r²SCAN run on La2IrAg (P2_1/m) finished: mean distance from Ir to its 9 nearest neighbours = 3.066 Å
r²SCAN run on La4RuIrAg2 (Pm) finished: mean distance from Ir to its 9 nearest neighbours = 3.053 Å, mean distance from Ru to its 9 nearest neighbours = 3.047 Å